{"compound": "rhombohedral sodium niobium oxide", "space_group": "R3c", "method": "r2SCAN", "largest squared coupling factor of the longitudinal thickness mode [%]": 36.9, "d33,max [pC/N]": 86.4, "highest longitudinal piezoelectric stress constant [C m⁻²]": 5.72, "maximum effective transverse piezoelectric coefficient e31,f [C m⁻²]": 7.40, "maximum piezoelectric voltage constant g33 [mV m/N]": 93.3, "max. harvester FoM e31,f²/ε [GPa]": 61.6}